First-principles data

## SiO2/Si(001) stack (structure 3), O atom (bonded to 2 Si at 1.62 to 1.64 Å with an angle of 146°; 4.3 Å from the defect's centre; 0.5 Å into the amorphous SiO2 from the interface) at a Si vacancy with added 2 H (charge -1; spin moment 1 μB; 3.4 Å into the Si from the interface) in a stack
PBEsol ΔSCF on HSE06 geometries results
remark: atoms' shifts narrowly missed their lab check; one small model of the interface; the mean of any spin-split line
defect-induced shift in the O 1s binding energy of the same atom: -0.29 eV

## a-Al2O3-coated a-SiO2, O atom (bonded to 1 H at 0.97 Å, 1 Si at 1.68 Å and 1 Al at 2.01 Å; bonded to the added H; 0.5 Å into the amorphous SiO2 from the interface) at an O vacancy with added 2 H (charge +4; 1.4 Å into the amorphous Al2O3 from the interface) in a stack
HSE06 ΔSCF results
remark: atoms' shifts narrowly missed their lab check; one small model of the interface; includes a wider rearrangement of the stack; an unsure alignment; the passivant doesn't stay bonded at the defect; includes this model's interface dipole
O 1s binding energy shift relative to the average inside the defect-free amorphous Al2O3: 4.18 eV

## zircon-type hafnium orthosilicate, Bi(Hf), charge -1, atom: O with 1 Si at 1.60 Å, 1 Hf at 2.15 Å and 1 Bi at 2.28 Å, 2.3 Å from the defect
r2SCAN ΔSCF results
remark: such values missed their lab check
change in oxygen 1s binding energy from its perfect-crystal value: -0.75 eV
initial-state term of ΔEB(O 1s) (defective minus perfect crystal): -0.68 eV
final-state contribution to the O 1s core-level shift relative to the perfect crystal: -0.07 eV

## adsorbate-free W (110) facet, O atom (bonded to C, and to 2 W of the surface) of intact adsorbed CF3COOH, areal coverage of 0.88 per square nanometer
RPBE ΔSCF on r2SCAN+rVV10 geometries results
remark: not checked against measurements
ΔBE(O 1s) vs. O bonded to C in CF3COOH(g) (adsorbate-free surface work function Φ added): -2.86 eV

## amorphous In-Ga-Zn-O (In:Ga:Zn = 2:1:1), hydroxyl's O at interstitial H (charge +1)
HSE06 ΔSCF on r2SCAN geometries results
remark: a learned potential made the glass; without the cell's charged background, about 0.2 eV higher per unit of positive charge; some sites aren't minima in HSE06; some sites include a lasting rearrangement of the glass
mean O 1s binding energy of 33 sites minus that of all O atoms in the defect-free film: 1.63 eV
O 1s core-level binding energy shift relative to the O average in the defect-free film (minimum over 33 sites): 0.71 eV
O 1s core-level shift (CLS) from the mean O 1s BE of the defect-free film, maximum across 33 sites: 2.37 eV
mean core-level binding-energy shift ΔEB of O 1s (7 sites bonded to 2 In and 1 Zn, zero at the O average of the defect-free film): 1.51 eV
O 1s XPS binding-energy shift from the element's average in the defect-free film (mean over the 8 sites 3-fold coordinated by In): 1.72 eV

## monoclinic zirconium oxide, Ta(Zr)-La(Zr), charge 0, atom: O with 1 Ta at 1.94 Å, 1 Zr at 2.12 Å and 1 La at 2.45 Å, 1.9 Å from the defect
PBEsol ΔSCF on r2SCAN geometries results
remark: such values missed their lab check
ΔEB(O 1s) relative to the same site in the perfect lattice: 0.09 eV
O 1s core-level binding energy shift relative to the average over O sites in the perfect crystal: -0.13 eV

## HfO2 on (001)-oriented Si, O atom (bonded to 1 Si at 1.63 Å and 1 Hf at 1.98 Å with an angle of 148°; 3.2 Å from the defect's centre; 0.9 Å into the amorphous HfO2 from the interface) at a Si dangling bond (backed by three Si) (charge -1; 0.3 Å into the Si from the interface) in a stack
r2SCAN ΔSCF on HSE06 geometries results
remark: atoms' shifts narrowly missed their lab check; one small model of the interface
defect-induced shift in the O 1s binding energy of the same atom: -0.34 eV

## adsorbate-free Ta (110) facet, O atom (bonded to C, and to 3 Ta of the surface) of intact adsorbed HCOOH, areal coverage of 0.81 per square nanometer
PBEsol ΔSCF on r2SCAN+rVV10 geometries results
remark: not checked against measurements
ΔBE(O 1s) vs. O bonded to C in HCOOH(g) (adsorbate-free surface work function Φ added): -1.70 eV

## fluorinated (111)-oriented bixbyite In2O3 surface with 3.4 μ-F per nm², O atom (in C5HF6O2; bonded to C, and to In of the surface; one of 2 alike) of reacted hexafluoroacetylacetone (enol) (split into C5HF6O2 (on In) and H (on O)), areal coverage of 0.56 per square nanometer
HSE06 ΔSCF on r2SCAN+rVV10 geometries results
remark: not checked against measurements; other products may be lower
O 1s binding energy shift with respect to O bonded to C in Hhfac vapor: -1.25 eV

## metal-insulator-metal stack (amorphous Al2O3, TiN(001) electrodes, O excess of 5.2 atoms/nm²), O atom (bonded to 3 Al at 1.73 to 1.90 Å; 2.8 Å from the defect's centre; 3.5 Å into the amorphous Al2O3 from the electrode's outer plane) at interstitial O (1.7 Å into the amorphous Al2O3 from the electrode's outer plane) in a stack
PBEsol ΔSCF on r2SCAN geometries results
remark: atoms' shifts narrowly missed their lab check; one small model of the interface; the stack has a lower, rebuilt form; includes a wider rearrangement of the stack; atoms move off their sites
defect-induced shift in the O 1s binding energy of the same atom: 0.06 eV
initial-state term of ΔEB(O 1s) relative to the same atom in the defect-free model: -0.85 eV
final-state contribution to the O 1s core-level shift relative to the same atom without the defect: 0.91 eV

## a-InZnO (In:Zn = 2:1), O atom (of a hydroxyl; neighbours Zn at 2.00 Å (which has 4 O), In at 2.32 Å (6 O), In at 2.46 Å (6 O); H at 0.969 Å; 0.97 Å from the defect) at an O vacancy holding two H (charge +2; as one H on metal and a hydroxyl; the missing O was bonded to 1 In and 2 Zn; nearest metals Zn at 1.7 Å, In at 2.1 Å, Zn at 2.5 Å, In at 3.4 Å and In at 3.5 Å)
r2SCAN ΔSCF results
remark: a learned potential made the glass; without the cell's charged background, about 0.2 eV higher per unit of positive charge
O 1s core-level shift (CLS) from the mean O binding energy in the pristine film: 2.05 eV

## SiO2 on Si0.75Ge0.25(110) pseudomorphic to Si, O atom (bonded to 1 P at 1.61 Å and 1 Si at 1.63 Å with an angle of 152°; bonded to the added P; 1.8 Å into the amorphous SiO2 from the interface) at a Si dangling bond (backed by two O and one Si) with P in place of the Si (charge 0; 1.5 Å into the amorphous SiO2 from the interface) in a stack
r2SCAN ΔSCF on HSE06 geometries results
remark: atoms' shifts narrowly missed their lab check; one small model of the interface
O 1s binding energy shift relative to the average inside the defect-free amorphous SiO2: -0.57 eV